Rh2Si-terminated MnP-type RhSi(101) / 7 atomic planes of Ta-terminated rock-salt TaN(111) / Rh2Si-terminated MnP-type RhSi(101) junction, layers named in order from the bottom, domain matching 4:12:4 in surface cells, strain within 3.1%, close-packed rows offset in azimuth by 11° then 11° relative to the preceding layer, two leads crystallographically aligned; DFT (r2SCAN) (remark: an idealized interface; a layer is distorted or partly rebuilt); net Bader charge per area of the lower RhSi -6.0 e/nm²; net Bader charge per area of the TaN 12.0 e/nm²; net Bader charge per area of the upper RhSi -6.0 e/nm²